First-principles data

r2SCAN+rVV10 run on 4-cation-layer free-standing (111) slab of cubic P4̄3m ZrO₂, adsorbates: none, symmetry: constrained (remark: not checked against measurements; keeps its phase only while its symmetry is held; the k-mesh can miss a band edge) finished: bulk-referenced EA on the higher-vacuum-level side of the slab = 3.02 eV, electron affinity E_vac − EC (bulk EC, lower of the two faces' vacuum levels) = 2.95 eV
r2SCAN+rVV10 run on slab model of the monoclinic Hf₀.₅Zr₀.₅O₂ (1̄11) surface (P21/c, free-standing, 4 cation layers), clean surfaces, Hf and Zr occupying alternate lattice planes (remark: not checked against measurements; the k-mesh can miss a band edge) finished: electron affinity measured from the bulk EC to the mean of the two surface vacuum levels = 2.94 eV
r2SCAN+rVV10 run on free-standing (110) slab of tetragonal (P42/nmc) HfO₂ with 2 cation layers, indexed with a = 3.6 Å, b = 3.6 Å, c = 5.2 Å, no adsorbates, symmetry imposed (remark: not checked against measurements; keeps its phase only while its symmetry is held; the k-mesh can miss a band edge) finished: electron affinity measured from the bulk EC to the mean of the two surface vacuum levels = 2.50 eV